a single Ru adatom on graphene under 1.5% of biaxial tension
functional: r2SCAN+rVV10
shortest distance to an C atom at the transition state of the lowest-barrier hop: 2.01 Å
Δz from the clean surface's topmost atom, at the saddle point of the hop with the lowest activation energy: 2.00 Å
Bader charge at the transition state of the lowest-barrier hop: 0.37 e
abs(μ<sub>spin</sub>) on the adatom (Hirshfeld, easiest-hop saddle): 1.87 μ_B

reactant complex of the gas-phase abstraction Cu(Me-amd) + O → Cu(CH3NC(CH3)NCH2) + OH, triplet; Me-amd: N,N'-dimethylacetamidinate
functional: ωB97X-D3(BJ)
C-H internuclear distance for the bond broken in going from reactants to products: 1.10 Å
C-H MBO (bond broken on reaction): 0.97
O–H distance (bond formed in the reaction): 4.34 Å
Mayer bond order of the new O–H bond made by the reaction: 0.00

ligand redistribution SnH<sub>2</sub>Cl<sub>2</sub>(g) + SiH<sub>4</sub>(g) → SnH<sub>3</sub>Cl(g) + SiH<sub>3</sub>Cl(g)
functional: ωB97X-D3(BJ)
length of the newly formed Sn–H bond in the first product: 1.70 Å
Mayer bond order between the newly bonded Sn and H atoms in the first product: 0.94
net atomic charge of Sn in the first product by Hirshfeld partitioning: 0.45 e
Si-Cl bond length in the second product (bond formed by the reaction): 2.05 Å
Mayer bond order of the new Si-Cl bond in the second product: 1.13
charge on the silicon centre in the second product by Hirshfeld partitioning: 0.34 e

gaseous Ti(CF3)4, name: tetrakis(trifluoromethyl)titanium
functional: ωB97X-D3(BJ)
titanium–carbon distance (centre to ligand): 2.116 Å
smallest C–Ti–C valence angle: 109 °
max. bond angle C-Ti-C: 110 °

NbN (P-6m2), interstitial F, under 1 bar each of HF and H2, if no compound forms
functional: DFT-r2SCAN
remark: not checked against measurements
log₁₀ c<sub>eq</sub> (dissolved F atoms per host atom, T = 100 °C): -48.9
log₁₀ c<sub>eq</sub> (dissolved F atoms per host atom, T = 400 °C): -29.5
log₁₀ c<sub>eq</sub> (dissolved F atoms per host atom, T = 800 °C): -20.5

3C-silicon carbide, Ag incorporated on the Si sublattice, spin-polarized, total moment 2 μB at charge state +1 and 3 μB at charge state 0
functional: DFT-r2SCAN
remark: such values missed their lab check
relaxation energy in charge state +1, from the equilibrium geometry of charge state 0: 0.15 eV
HR factor, q = +1, starting at the q = 0 geometry: 1.8
effective harmonic phonon energy of the q = +1 potential energy curve in the +1/0 configuration coordinate diagram: 56 meV
relaxation energy in charge state 0, from the equilibrium geometry of charge state +1: 0.17 eV
HR factor, q = 0, starting at the q = +1 geometry: 2.2
effective harmonic phonon energy of the q = 0 potential energy curve in the +1/0 configuration coordinate diagram: 60 meV

β-Si3N4 (P63/m), B on Si's site next to a vacancy of N, on the N site with 3 Si neighbours at a mean 1.73 Å, net spin 0 μB at charge 0 and 1 μB at charge -1
functional: r2SCAN + one-dimensional multiphonon theory with HSE06 coupling
remark: one charge is never the lowest (negative U); from an extrapolated curve; such values missed their lab check badly, and real capture can be far faster
electron capture cross section by direct multiphonon emission at room temperature for the defect in charge state 0: 9.8e-16 cm²

La,H-codoped monoclinic HfO<sub>2</sub> (P21/c) with La on 3.12% of cation sites and H on 1.56% of anion sites, zero stress, one Hf<sub>31</sub>LaO<sub>63</sub>H special quasirandom structure (SQS)
functional: HSE06 on r2SCAN+rVV10 geometries
remark: not checked against measurements
total energy difference with respect to the polar Pca2_1 polymorph: -55.0 meV per formula unit

the reaction Al(C2H5)(Cp)* → Al(C2H5)* + (Cp)* on Al/Ru-terminated RuAl(110)
functional: r2SCAN+rVV10//rev-vdW-DF2
remark: the same calculation in rev-vdW-DF2 missed its lab check; an adsorbate's ring lies on the surface, and has nearly left its metal; the slab's lower magnetic state isn't used
E<sub>a</sub> from the adsorbed reactant: 0.16 eV

surface reaction HCOOH* → CHOH* + O* over Ru(0001) in the presence of 2.5 adsorbed acac groups per nm², 1.59 nm² cell, acac: acetylacetonate
functional: optB88-vdW//rev-vdW-DF2
remark: the same calculation in rev-vdW-DF2 missed its lab check on clean surfaces' barriers; any barrier to entering the layer is left out
apparent activation energy relative to the gas-phase reactant: -0.05 eV

Y impurity replacing Hf at the 180° DW on (010) in the polar o-phase (Pca2_1) of HfO<sub>2</sub>, tetragonal pattern kept, polar layers in register, +1% biaxial strain transverse to the polar axis, charge -1, defect at (0, 0, 0) (non-polar parent cell), 1 defect per 53 Å² of wall, path with O staying inside its cation tetrahedron
functional: LDA on r2SCAN+rVV10 geometries
remark: not checked against measurements; may be far too low, as this method favours a form midway through the step
barrier to domain-wall motion in the defect-free reference, same wall area: 0.255 eV

ZnO:P (P6_3mc, N_P = 5.9×10²⁰ cm⁻³, substitutional on 1.39% of the Zn sublattice), neutral dopant in a 3m configuration, repeated periodically, cell clamped at the dopant-free r2SCAN lattice, SO coupling ignored
functional: DFT-r2SCAN
remark: not checked against measurements; the Fermi level is uncertain
ε<sub>F</sub> − ε<sub>c</sub>: 1.469 eV